Simulation summary

LAK on r2SCAN geometries run on a-InGaZnO (In:Ga:Zn = 2:1:2), O atom (bonded to 4 In; 3.58 Å from the defect) at an O vacancy holding one H (charge -1; as H on metal; the missing O was bonded to 3 In; nearest metals In at 2.1 Å, In at 2.1 Å, In at 2.2 Å, Ga at 3.3 Å and In at 3.3 Å) (remark: such values missed their lab check; a learned potential made the glass; metals trap two of the electrons, and in HSE06 such forms are almost never as stable as charge +1) finished: quadrupole coupling C_Q of ¹⁷O = -2.62 MHz
r2SCAN run on amorphous InGaZnO4 quenched at 3 K/ps, O atom (bonded to 4 In; 3.80 Å from the defect) at an O vacancy holding one H (charge +1; as H on metal; the missing O was bonded to 1 In, 1 Ga and 2 Zn; nearest metals Ga at 1.9 Å, Zn at 2.1 Å, Zn at 2.5 Å, In at 2.6 Å and Ga at 3.5 Å) (remark: not checked against measurements; a learned potential made the glass; without the cell's charged background, about 0.2 eV higher per unit of positive charge; with the core hole its sign may differ) finished: initial-state O 1s binding-energy shift (relative to its element's mean in the defect-free film) = 0.76 eV, initial-state O 1s binding-energy shift (relative to the same atom without the defect) = -0.02 eV